Simulation summary

crystal & symmetry & theory & result \\
\hline
InGa$_{2}$P$_{2}$As & I$\bar{4}$m2 & SCAN0 & calculated smallest direct gap 2.379 eV \\
AuGeBi & P3m1 & DFT (PBEsol) & volume 23.1 Å³ per atom \\
CsRbCa$_{2}$AsSb & P4mm & r2SCAN+SOC & energy of mixing from Cs2Ca2AsSb and Rb2Ca2AsSb in the P4mm structure 3.166 meV/atom \\
K5H4I & Immm & HSE06 hybrid DFT & calculated smallest direct gap 4.453 eV \\